Simulation summary

[r2SCAN+rVV10] CaRhBi [Pnma]: ΔHf = -0.65 eV per atom
[DFT-r2SCAN] hcp Ag [P63/mmc]: mass density = 10.33 g/cm3, E_hull (compound itself excluded from the hull) = 6 meV/atom, energy of cohesion = 2.86 eV per atom, D(EF) = 0.27 per eV per atom [observed: Ag (Fm-3m): cohesive energy = 2.95 eV per atom (0 K); Ag (cubic close-packed, Fm-3m): density = 10.5 g/cm³]
[DFT-r2SCAN] Mg3Zr2O7 [I4/mmm]: mean atomic volume = 13.2 Å3/atom
[DFT-r2SCAN] O7 Tm2 V2 [Fd-3m, cubic] (remark: 4f moments left out): magnetic moment per atom = 0.18 μB/atom
[DFT-r2SCAN] Cu2 Mn1 Sn1 Te4 [I-42m, tetragonal]: compression modulus = 48 GPa
[G₀W₀@r2SCAN (with r2SCAN's spin-orbit coupling added)] Ca3 Ga3 N5 [P-1, triclinic]: calculated smallest direct gap from G0W0 with spin-orbit coupling = 3.14 eV, calculated G₀W₀+SOC gap difference Eg(direct) − Eg(fundamental) = 0.00 eV
[r2SCAN+U] In2 O7 V2 [P-1, triclinic]: ΔHf = -2.20 eV per atom
[r2SCAN+rVV10] N4 Sc1 Ti3 [Pm-3m, cubic]: compression modulus = 278 GPa
[G₀W₀@r2SCAN] perovskite BiInO3 [Pna2_1, orthorhombic], start: r²SCAN: G0W0-corrected r2SCAN minimum direct band gap = 4.64 eV, r2SCAN-based G0W0 direct–fundamental gap difference = 0.13 eV
[DFT-HSE06] Bi2 O6 W1 [Pca2_1, orthorhombic]: calculated band-gap energy = 3.28 eV
[DFT-r2SCAN] As1 Pt1 Sc2 [P2_1/m, monoclinic]: magnetic moment per atom = 0.00 μB/atom
[r2SCAN+rVV10] CuIn5Te8 [P-42m]: ΔHf = -0.40 eV per atom
[the study of adsorption in HSE06+D4 (starting from r2SCAN's structures)] Al3 Ir1(10-10) [P6_3/mmc, hexagonal]: S adsorption energy (HSE06+D4) = -2.02 eV
[r2SCAN+U] Ge2 Mg1 Ni1 O6 [C2/c, monoclinic]: mean atomic volume = 10.8 Å3/atom
[DFT-r2SCAN] pyrochlore In2Ir2O7: shear modulus = 89 GPa, Young's modulus of elasticity = 235 GPa
[DFT-r2SCAN] Ge1 Pd1 Te1 [Pca2_1, orthorhombic]: compression modulus = 95 GPa
[r2SCAN+rVV10] Pd6Al [R-3m], (0001) surface: E_vac − EF = 4.87 eV
[DFT-HSE06] stibioclaudetite (SbAsO3) [P2_1/c, monoclinic]: calculated direct band gap = 4.65 eV
[optB88-vdW] 1T-HfSe2 [P-3m1]: mean atomic volume = 25.5 Å3/atom
[DFT-r2SCAN] Ru4 Si1 Ti3 [P4/mmm, tetragonal]: mean atomic volume = 13.8 Å3/atom
[RPBE] B20 MnSi(100), slab: large: DFT-RPBE adsorption energy E_ads of C = 2.48 eV, DFT-RPBE adsorption energy E_ads of O = -0.44 eV, carbon adsorption energy minus oxygen adsorption energy calculated with the RPBE functional = 2.92 eV
[r2SCAN+rVV10] Cd4 In2 Mn1 Te8 [I-4m2, tetragonal]: mean atomic volume = 34.3 Å3/atom
[DFT-r2SCAN] YPt2In [P63/mmc], (10-12) surface: surface energy = 1.27 J m⁻²
[DFT-r2SCAN] Co6 Mg1 P4 [P-6m2, hexagonal]: elongation of the equilibrium crystal shape = 1, flatness of the crystal's equilibrium form = 1.139, average surface energy γ_avg of the Wulff particle = 1.73 J m⁻², formation energy of a 5 nm nanoparticle = -0.384 eV per atom, ECS sphericity = 0.94
[DFT-r2SCAN] Mn2Ir [Cmcm], (021) surface: surface energy = 2.05 J m⁻²
[DFT-r2SCAN] Al2 Dy1 Ni1 [Cmcm, orthorhombic] (remark: 4f moments left out): magnetic moment per atom = 0.00 μB/atom
[r2SCANh] As12 Ge1 Sb4 Si7 Zn8 [P1, triclinic]: calculated band gap with SOC = 1.34 eV, mass density = 4.94 g/cm3, E_hull (compound itself excluded from the hull) = 36 meV/atom
[RPBE] Ti4NH3 [R-3m], (0001) surface (remark: on the Ti side of (0001), nearest to Ti): dissociative adsorption barrier of gas-phase N2 (RPBE) = 0.03 eV
[r2SCAN+rVV10] Ag3 As1 S2 Te2 [C2, monoclinic]: mean atomic volume = 24.9 Å3/atom
[DFT-r2SCAN] Al1 Cu1 Nb1 [Amm2, orthorhombic]: spin polarization P of the electric current (P < 0 for minority spin) = 0.00 %, smallest principal plasma frequency = 1.86 eV, highest Drude plasma frequency along any direction = 2.89 eV, ρλ figure of merit = 27.3 10⁻¹⁶ Ω m², minimum ρλ over the transport axes = 19.7 10⁻¹⁶ Ω m², resistivity scaling figure of merit ρ0 × λ (worst axis) = 38.4 10⁻¹⁶ Ω m²
[rVV10] Th2GeI2 [R-3m]: ΔHf = -1.03 eV per atom
[DFT-r2SCAN] As1 Pt4 Si2 Sr2(114) [I-4m2, tetragonal]: E_vac − EF = 3.89 eV